Simulation summary

amorphous phase of In-Ga-Zn-O with 1:3:6 cation stoichiometry, Zn atom (bonded to 4 O; 3.72 Å from the defect) at an O vacancy holding one H (charge -1; as H on metal; the missing O was bonded to 1 Ga and 3 Zn; nearest metals Ga at 1.7 Å, Zn at 2.0 Å, Zn at 2.7 Å, Zn at 3.1 Å and Zn at 3.2 Å); r²SCAN (remark: such values missed their lab check; a learned potential made the glass; it may ionize in a larger cell; metals trap two of the electrons, and in HSE06 such forms are almost never as stable as charge +1; the sign means little, as η is near 1); ⁶⁷Zn NQCC (C_Q): 32.3 MHz; quadrupolar asymmetry: 0.95
β-Si3N4(0001) with 6.0 Cl and 6.0 NH per nm², recoil ejection of NH from the surface, 11.86 eV of recoil energy imparted along the outward normal to the entire NH moiety, attached via 2 N–Si bonds with its N lying 1.88 Å beneath the topmost atom, 1.50 nm² simulation cell, 0 K, single run; r2SCAN molecular dynamics; magnetization integrated over the atomic spheres of the NH at 150.34 fs: 1.25 μ_B; magnetization integrated over the atomic spheres of the NH at 190.84 fs: 1.26 μ_B; magnetization integrated over the atomic spheres of the NH at 222.34 fs: 1.26 μ_B